monoclinic Sn2Ag3Ni3 (space group Pm, monoclinic) (biaxial ε∥ = +1.2%, (001) plane) was studied in PBE, where its mean atomic volume equals 16.5 Å³ per atom.
Within PBEsol, rhombohedral HfTiCO (space group R3m, rhombohedral) is found to have an enthalpy of formation of -1.88 eV/atom.